- Tl$_2$UOs$_3$O$_{12}$ (space group R$\bar{3}$m, rhombohedral): HSE06 calculated bandgap energy 0.00 eV
- BaMnPF (space group P4/nmm, tetragonal): r2SCAN electric field gradient V$_{zz}$ at Ba -3.01 ×10²¹ V/m², Ba quadrupolar asymmetry parameter η$_Q$ 0.00, magnitude of e²qQ/h at the Ba site 17.2 MHz, highest Ba NQR frequency 8.58 MHz, electric field gradient V$_{zz}$ at Mn 2.93 ×10²¹ V/m², Mn quadrupolar asymmetry parameter η$_Q$ 0.00
- RbScPb (space group P4/nmm, tetragonal): r2SCAN shifted to the HSE06 gap long-wavelength limit of the optical refractive index n$_∞$ 3.29, electronic contribution to the dielectric constant 10.8, n(589 nm) 3.50, zero-frequency electronic birefringence Δn(0) 0.581, birefringence Δn at 589 nm 0.724, photon energy hν at the 1 per micron onset of direct absorption 1.19 eV
- Ba$_2$Ti$_7$O$_{16}$ (space group R$\bar{3}$, rhombohedral): r2SCAN + spin-orbit coupling bandgap (r2SCAN, SOC included) 2.85 eV